First-principles data

| Compound | Space group | System | Functional | Result |
|---|---|---|---|---|
| TaNi | P4/nmm | (001) surface, 17.3 Å film | r2SCAN meta-GGA | WF 4.6 eV |
| orthorhombic TiSi2C3 | No. 44 | Al_Si defect, 1 in every 10 substituted | HSE06 hybrid DFT | theoretical largest eigenvalue gap in the neighborhood of the Fermi level 1.673 eV; theoretical highest occupied to lowest unoccupied eigenvalue gap 0.000 eV |